Simulation summary

Calculations on the aqueous cleavage of the Si-N bond of Si(OH)3-NHSiH3 (a cluster model of silicon nitride) by HO2⁻ (keeping its O-O bond) (microsolvated by 3 extra waters, 1 mol/L etchant, associative route) with LC-ωPBE-D3(BJ)/SMD//B3LYP-D4 (remark: this method missed its lab check; in ωB97M-V/SMD it lies below a neighboring minimum, so is no barrier from that side) yield a TS4 Gibbs energy ΔG referenced to the separate reactants at 25 °C (Si–N bond rupture) of 20.3 kJ mol⁻¹.

With r2SCAN+rVV10, we obtain for Lu-doped zinc-blende Ga0.75Sc0.25N (16.7% of cations replaced) (relaxed lattice parameters and positions (zero stress), one Ga28Sc12Lu8N48 SQS, no configurational averaging) a cell volume normalized per cation site of 25.67 Å³.

With rev-vdW-DF2, we obtain for Ti(NH2)CpCl adsorbed on N/Ti-terminated TiN(100) a net Bader charge of the adsorbate of -0.21 e, an adsorption-induced work function change at a coverage of one adsorbate per 1.07 nm² of -0.06 eV and a highest-frequency harmonic mode of the adsorbate of 3441 cm^-1.

With B2GP-PLYP-D3(BJ)//ωB97X-D3(BJ), we obtain for the gas-phase dissociative ionization e⁻ + SnMe2(NH2)2 → SnMe2(NH2) + NH2⁺ + 2 e⁻ (remark: not checked against measurements) a thermochemical threshold E_th(0 K) of 14.26 eV.

Calculations on gaseous In(OH)2 (name: dihydroxoindium) with r2SCAN-D4//ωB97X-D3(BJ) (remark: not checked against measurements) yield a VIE of 8.60 eV, an adiabatic ionization potential of 7.81 eV, a vertical electron affinity EA_v of 1.76 eV, an EA_ad of 2.27 eV and an anion VDE of 2.54 eV.

With B2GP-PLYP-D3(BJ)//ωB97X-D3(BJ), we obtain for gaseous Mo(PhEt)⁻ (doublet, anion of: (ethylbenzene)molybdenum) a change in electronic energy from doublet to quartet of 0.50 eV.

Calculations on a surface Ru atom (bonded to 6 Al and 4 Ru, and to C of the adsorbate; 0.1 Å above the adsorbate-free surface's top heavy atom; one of 2 alike) beside intact adsorbed CoCp(CO)2 on bare, unpassivated (110) RuAl (adsorption density 1.00 nm⁻²) with PBEsol ΔSCF on r2SCAN+rVV10 geometries (remark: its lab check passed, but had no case like this) yield a XPS chemical shift of Ru 3d5/2 from the substrate component of 0.41 eV.

Calculations on N_O in amorphous In-Ga-Zn-O (In:Ga:Zn = 1:3:2) (fourfold-coordinated O site, originally 1.85 Å from Ga, 2.06 and 2.12 Å from two In, 2.47 Å from Zn, Fermi level at the bottom of the conduction band, ½N2 and ½O2 as references) with r2SCAN (remark: a learned potential made the glass; not checked against measurements, and a related check on crystals missed; a single hole may be bound too weakly; one site in one model) yield an E_f (q = 0) of 4.55 eV.

Calculations on a near-interface C dangling bond with three Si neighbours in SiO2 on the polar 4H-SiC surfaces (0.8 Å into the 4H-SiC from interface 2, the C face, (000-1), of 4H-SiC against SiO2, total charge 0, reaction: C-H + HCl → C-Cl + H2) with HSE06 (remark: one path at one site in one model; not checked against measurements) yield a reactant-state energy measured from the neutral passivated site and a gas-phase HCl molecule at infinite separation of 0.39 eV, a transition state (TS) energy with the non-interacting neutral passivated defect and HCl gas molecule as the reference of 6.85 eV, a final-state energy relative to the isolated neutral passivated site and gas-phase HCl of 2.89 eV and an E(separated products) − E(separated reactants) of 2.76 eV.

With r2SCAN, we obtain for the Σ9 (111)/(-1-15)[1-10] asymmetric tilt grain boundary in diamond-cubic Ge a nearest-neighbor Ge-Ge distance of 2.40 Å.

With r2SCAN, we obtain for an O atom (bonded to 2 In and 1 Zn; 3.95 Å from the defect) at interstitial H (charge -1; as a hydroxyl; nearest metals In at 2.4 Å, In at 2.5 Å, Zn at 2.6 Å, Zn at 2.8 Å and Ga at 3.1 Å) in amorphous InGaZnO4 of low density (5.24 g/cm³) (remark: such values missed their lab check; a learned potential made the glass; metals trap two of the electrons, and in HSE06 such forms are almost never as stable as charge +1; includes a lasting rearrangement of the glass) a ¹⁷O QCC (C_Q) of 5.87 MHz and a quadrupolar asymmetry parameter η_Q of 0.50.

With scalar-relativistic r2SCAN, we obtain for a free pair of neutral sodium and zirconium atoms (most stable electronic state found) an energy of the highest occupied orbital at an internuclear distance of 0.2 Å of -2.78 eV, an energy of the highest occupied orbital at an internuclear distance of 0.25 Å of -2.87 eV, an energy of the highest occupied orbital at an internuclear distance of 0.3 Å of -2.01 eV, an energy of the highest occupied orbital at an internuclear distance of 0.35 Å of -2.08 eV, an energy of the highest occupied orbital at an internuclear distance of 0.4 Å of -2.01 eV and an energy of the highest occupied orbital at an internuclear distance of 0.45 Å of -2.00 eV.